Simulation summary

r2SCAN+rVV10 on rescaled rev-vdW-DF2 geometries gives Pd on one Si site 2.7 Å below the Si-terminated hexagonal MoSi2(10-11) surface (remark: the same calculation in rev-vdW-DF2 missed its lab check on pure metals) a substitution energy (Pd taken from solid Pd, Si returned to solid Si) of 1.16 eV and a segregation energy (from the like site 4.5 Å deep, negative if this site is favored) of -0.37 eV.

BEEF-vdW on rescaled rev-vdW-DF2 geometries gives one indium atom incorporated substitutionally on the tantalum sublattice 0.9 Å beneath the epsilon-TaN(10-11) surface terminated by nitrogen (In displaced from the lattice site after relaxation) (remark: the same calculation in rev-vdW-DF2 missed its lab check on pure metals; a host atom moved far off its site) a substitution energy (In taken from gaseous InH3 minus 3/2 H2, Ta returned to solid Ta) of -0.26 eV and a segregation energy (from the like site 3.3 Å deep, negative if this site is favored) of -2.62 eV.

RPBE on rescaled rev-vdW-DF2 geometries predicts that the W_Si defect 3.4 Å beneath the Si/Ti-terminated (210) surface of TiSi (axes b < c < a) (remark: the same calculation in rev-vdW-DF2 missed its lab check on pure metals) has a substitution energy (W taken from solid W, Si returned to solid Si) of 3.05 eV and a segregation energy (from the like site 5.0 Å deep, negative if this site is favored) of -0.07 eV.

BEEF-vdW on rescaled rev-vdW-DF2 geometries gives substitutional Pd on a top-layer Si site of the Si/Ti-terminated C54 TiSi2(131) surface (cell edges a₀ < b₀ < c₀) (remark: the same calculation in rev-vdW-DF2 missed its lab check on pure metals) a substitution energy (Pd taken from solid Pd, Si returned to solid Si) of 0.19 eV and a segregation energy (from the like site 4.6 Å deep, negative if this site is favored) of -1.08 eV.

BEEF-vdW on rescaled rev-vdW-DF2 geometries gives substitutional Sc at the Ru site 2.1 Å below the Al/Ru-terminated RuAl(110) surface (remark: the same calculation in rev-vdW-DF2 missed its lab check on pure metals) a substitution energy (Sc taken from solid Sc, Ru returned to solid Ru) of -0.48 eV and a segregation energy (from the like site 4.2 Å deep, negative if this site is favored) of -0.80 eV.

RPBE on r2SCAN geometries gives Li on Ru's site in amorphous Ru37Ta37N26 (mean over sites) (remark: not checked against measurements; a learned potential made the glass; only 2 sites gave a value) a substitution energy (against bulk Li and bulk Ru) of 0.48 eV.

BEEF-vdW on rescaled rev-vdW-DF2 geometries gives a single Ir-for-Nb substitution 3.3 Å under the terminating Si plane of NbSi2(10-12) (remark: the same calculation in rev-vdW-DF2 missed its lab check on pure metals) a substitution energy (Ir taken from solid Ir, Nb returned to solid Nb) of 0.67 eV and a segregation energy (from the like site 4.1 Å deep, negative if this site is favored) of -0.32 eV.

rev-vdW-DF2 predicts that one W atom filling a monovacancy 4.4 Å beneath the Ru(10-11) surface (remark: this method missed its lab check on pure metals) has a substitution energy (W taken from solid W, Ru returned to solid Ru) of -0.27 eV.

r2SCAN+rVV10 on rescaled rev-vdW-DF2 geometries gives Ta in place of one Ni atom 4.0 Å below the ferromagnetic Ni(111) surface (remark: the same calculation in rev-vdW-DF2 missed its lab check on pure metals) a substitution energy (Ta taken from solid Ta, Ni returned to ferromagnetic solid Ni) of -0.51 eV.

BEEF-vdW on rescaled rev-vdW-DF2 geometries gives the δ-Ni2Si(100) slab in which one Si atom 0.6 Å below the Ni-terminated surface is replaced by Nb (axis convention b < a < c) (remark: the same calculation in rev-vdW-DF2 missed its lab check on pure metals; the clean slab may be magnetic) a substitution energy (Nb taken from solid Nb, Si returned to solid Si) of 1.78 eV.

rev-vdW-DF2 gives a single zirconium atom in place of Co in the top plane of the ferromagnetic Co (0001) surface (remark: this method missed its lab check on pure metals) a substitution energy (Zr taken from solid Zr, Co returned to ferromagnetic solid Co) of -0.85 eV and a segregation energy (from the like site 4.0 Å deep, negative if this site is favored) of -1.14 eV.

PBEsol on r2SCAN geometries predicts that substitutional platinum on an tungsten site in a-Ta40W35Si25 (unweighted average over sites) (remark: not checked against measurements; a learned potential made the glass; only 2 sites gave a value) has a substitution energy (against bulk Pt and bulk W) of -1.15 eV.